wurtz-stannite Li2CdGeO4, Zn_{Cd} center, on 1 of 4 sublattice sites by optPBE-vdW -> onset of strong absorption (10 per μm) 3.652 eV, reflectance at 589 nm 10.99 %, refractive index at 589 nm 1.992, extinction coefficient at 589 nm 0.000, refractive index at 193 nm 1.886, extinction coefficient at 193 nm 0.571
BeZn4Te5 (Cm) by r2SCAN-L -> onset of strong absorption (10 per μm) 2.832 eV, reflectance at 589 nm 28.59 %, refractive index at 589 nm 3.298, extinction coefficient at 589 nm 0.021, refractive index at 193 nm 1.426, extinction coefficient at 193 nm 2.503
BeO (P42/mnm, #136), Ge_{Be} center, on 1 of 16 sublattice sites by DFT-LDA -> onset of strong absorption (10 per μm) 3.782 eV, reflectance at 589 nm 9.706 %, refractive index at 589 nm 1.905, extinction coefficient at 589 nm 0.000, refractive index at 193 nm 2.071, extinction coefficient at 193 nm 0.029
Mg8Sn2Se5STe4 (Pm, #6) by r2SCAN meta-GGA -> onset of strong absorption (10 per μm) 2.179 eV, reflectance at 589 nm 35.65 %, refractive index at 589 nm 3.940, extinction coefficient at 589 nm 0.296, refractive index at 193 nm 2.001, extinction coefficient at 193 nm 2.167
SrIn2S4 (I422, #97) by DD-r2SCANH -> onset of strong absorption (10 per μm) 4.541 eV, reflectance at 589 nm 15.16 %, refractive index at 589 nm 2.275, extinction coefficient at 589 nm 0.000, refractive index at 193 nm 2.459, extinction coefficient at 193 nm 1.368
Cs2LiAgBrCl3 (Pmm2) by HSE06 hybrid DFT -> onset of strong absorption (10 per μm) 5.524 eV, reflectance at 589 nm 6.563 %, refractive index at 589 nm 1.689, extinction coefficient at 589 nm 0.000, refractive index at 193 nm 1.943, extinction coefficient at 193 nm 0.164
Bi2TaNbO8 (P2, #3) by r2SCANh -> onset of strong absorption (10 per μm) 4.089 eV, reflectance at 589 nm 17.81 %, refractive index at 589 nm 2.460, extinction coefficient at 589 nm 0.000, refractive index at 193 nm 2.627, extinction coefficient at 193 nm 1.511
Rh2BiPS2 (P21, #4) by DFT (PBEsol) -> onset of strong absorption (10 per μm) 1.163 eV, reflectance at 589 nm 52.03 %, refractive index at 589 nm 4.612, extinction coefficient at 589 nm 2.639, refractive index at 193 nm 1.492, extinction coefficient at 193 nm 1.888
Ag2HgSiS4 (Pmn21, #31) by HSE12s -> onset of strong absorption (10 per μm) 3.176 eV, reflectance at 589 nm 20.76 %, refractive index at 589 nm 2.674, extinction coefficient at 589 nm 0.026, refractive index at 193 nm 2.536, extinction coefficient at 193 nm 1.384
MgZrO3 (R3c) by HSE06 hybrid DFT -> onset of strong absorption (10 per μm) 6.696 eV, reflectance at 589 nm 9.834 %, refractive index at 589 nm 1.914, extinction coefficient at 589 nm 0.000, refractive index at 193 nm 2.511, extinction coefficient at 193 nm 0.005
KAsF4 (C2, #5) by HSE06 hybrid DFT -> onset of strong absorption (10 per μm) 6.536 eV, reflectance at 589 nm 3.913 %, refractive index at 589 nm 1.493, extinction coefficient at 589 nm 0.000, refractive index at 193 nm 1.867, extinction coefficient at 193 nm 0.078
ScInCr2O8 (P-3m1, #164) by r2SCANh -> onset of strong absorption (10 per μm) 3.078 eV, reflectance at 589 nm 16.63 %, refractive index at 589 nm 2.377, extinction coefficient at 589 nm 0.000, refractive index at 193 nm 2.101, extinction coefficient at 193 nm 1.568